First-principles data

Within PBEsol, a neutral Al interstitial in La2Ir3CuAl4 (C222) (30-atom cell) is found to have a density of states within about 0.4 eV of the Fermi energy of 0.622 states/eV per atom.